compound	space group	system	method	remark	result
splitting of chemisorbed SiBrN(CH3)2 into adsorbed SiN(CH3)2 and a bromine adatom on Si-terminated C54-type TiSi2(111)	-	-	r²SCAN+rVV10//rev-vdW-DF2	not checked against measurements	ΔE of reaction with adsorbates at infinite separation 0.29 eV
hydrogenated amorphous silicon carbon nitride (SiCN:H) with 39 at.% H (model composition Si36N22C28H54)	-	one Kr atom, solute at rest in its lowest-energy site in one amorphous cell, centred 2.97 Å from the nearest atom of the solute-free host, minimum solute–host separation r(Kr–H) = 2.97 Å	r²SCAN+rVV10	the glass is a bond-switching model	Kr Bader charge 0.00 e; largest atomic displacement u_max (glass atoms only) 0.04 Å; distortion energy of the glass matrix 0.00 eV
4H-carborundum	P6_3mc	O_i-Al_Si pair, 4H polytype, charge 0, spin 1/2, on the quasi-cubic site of Si, about Cs symmetry, nucleus: C with 1 O at 1.37 Å, 2 Si at 1.82 Å and 1 Al at 2.36 Å, with the most spin	r²SCAN on HSE06 geometries	-	Voronoi spin population of the atom 0.657 electrons
Re2Hf	P6_3/mmc	r2SCAN-relaxed structure	PBEsol + Boltzmann transport with a constant mean free path	the same calculation in r2SCAN missed its lab check	295 K ordinary Hall coeff. (low field, B along a, − for electrons, + for holes) -0.698 ×10⁻¹⁰ m³/C; ordinary Hall coefficient R0 in the low-field limit (T = 295 K, H ∥ c, negative for electrons) 3.84 ×10⁻¹⁰ m³/C; ordinary RH at 295 K (low-field limit, directional average, negative if electron-like) 0.816 ×10⁻¹⁰ m³/C
amorphous SiO2 with 4.1 OH per nm²	-	reaction O-H* + TiBr4 → O-TiBr3* + HBr, 1.45 nm² cell	r²SCAN+rVV10	one patch of a glass that a learned potential made; the slab has a lower form	transition-state Bader charge of the reacting Ti atom 1.99 e; transition-state Bader charge of the reacting Br atom -0.64 e
elemental silicon	-	N_Si defect, charge 0, spin 1/2, about C3v symmetry, nucleus: Si with 3 Si at 2.32 Å, with the most spin	HSE06	-	Voronoi spin population of the atom 0.552 electrons; s contribution to the site's PAW-sphere spin magnetisation 0.029 electrons; integrated p spin density inside the atomic PAW sphere 0.190 electrons; d-projected spin magnetization within the atom's PAW sphere -0.002 electrons
pristine (0001) facet of Ru	-	ordered monolayer of the sulfonic acid C8H18O3S (R-SO3H → RSO3* + ½ H2, R = octyl), coverage 3.97 molecules nm⁻², 1 per surface cell	optB88-vdW on rev-vdW-DF2 geometries	this kind of calculation missed its lab check; such changes were mostly too negative; noisy by about 0.05 eV	ΔΦ -2.85 eV
gas-phase reaction Si2Cl6 + HF → Si(SiCl3)FCl2 + HCl	-	-	transition-state theory on CCSD(T)//PBE0-D3(BJ)	not checked against measurements; the barrier from the reactants' complex may be much higher	lg(k′/s⁻¹) at 200 °C and 100 Pa coreactant partial pressure, pseudo-first-order -9.3; lg(k′/s⁻¹) at 300 °C and 100 Pa coreactant partial pressure, pseudo-first-order -7.1; lg(k′/s⁻¹) at 400 °C and 100 Pa coreactant partial pressure, pseudo-first-order -5.5
gaseous GaOF	-	name: fluorooxogallium	binary-encounter-Bethe (BEB) theory on Hartree-Fock orbitals with an ωB97M-V threshold	not checked against measurements	maximum total electron-impact ionization cross section 5.48 Å²; peak position of the electron-impact ionization cross section 98 eV
C2H4 on pristine freestanding graphene	-	associative (non-dissociative) adsorption at 0.77 nm⁻²	RPBE-D3//r²SCAN+rVV10	-	Ead (negative values indicate attraction to the surface) -0.19 eV
reaction H2* + Cl* → HCl* + H* on Al/Ni-terminated NiAl(110) precovered with 8.5 Cl per nm²	-	simulation cell of 0.94 nm² in the surface plane	harmonic transition-state theory on RPBE//rev-vdW-DF2	the barrier may be too high, as the path starts above the reactants' lowest state; the layer rearranges into a higher form than its reference, and a lower one may exist	log10 of the forward rate coefficient in s⁻¹ per surface site at 200 °C, for unit coverages of the reactants -4.8; log10 of the forward rate coefficient in s⁻¹ per surface site at 300 °C, for unit coverages of the reactants -2.4; log10 of the forward rate coefficient in s⁻¹ per surface site at 400 °C, for unit coverages of the reactants -0.6; log10 kb (s⁻¹ per site, unit coverages) at 300 °C -1.5
wurtzite-structured Al0.75Sc0.25N(0001) thin film with cobalt (0001) top and bottom electrodes shorted together	-	8 cation planes thick, ordered alloy with zigzag chains of the rarer cation, hcp Co strained to fit the film, abrupt single-domain model, at the interface that the polarization points toward	r²SCAN+rVV10	not checked against measurements; an electrode reconstructed	height of the first electrode layer above the film's outermost cations 2.41 Å; corrugation of the electrode plane nearest the film 0.29 Å; areal Bader charge density of the nearer half of the electrode -4.56 e/nm²; mean magnetic moment in the electrode's first plane 1.82 μB; average Bader charge per N atom in the film's outermost N layer -2.25 e; height of the film's outermost N atom relative to its last cation plane -0.48 Å